First-principles data

At the PBEsol on r²SCAN geometries level, interstitial H (2.2 Å into the orthorhombic Hf0.5Zr0.5O2 from the electrode's outer plane that the polarization points away from; nearest its centre are H at 0.0 Å, Zr at 1.9 Å and Zr at 2.1 Å) in a stack of orthorhombic Hf0.5Zr0.5O2 capacitor with TiN(111) electrodes and an excess of 5.6 oxygen atoms per nm² (remark: atoms' shifts narrowly missed their lab check; one small model of the interface; the oxide has a head-to-head domain wall) shows an initial-state Zr 3d XPS shift produced by the defect at a single atomic site 1.9 Å from its center of -0.39 eV, an initial-state Zr 3d XPS shift produced by the defect at a single atomic site 2.1 Å from its center of -0.16 eV, an initial-state O 1s XPS shift produced by the defect at a single atomic site 2.1 Å from its center of -0.15 eV, an initial-state Ti 2p XPS shift produced by the defect at a single atomic site 2.1 Å from its center of 0.13 eV, a defect-induced initial-state O 1s binding-energy shift for one atom 2.2 Å from the defect center (lower-valued of 2 site types at that distance) of -0.07 eV and an initial-state O 1s core-level shift (CLS) in binding energy due to the defect for a single atom at 2.2 Å from its centre (higher in value of 2 inequivalent sites there) of -0.01 eV.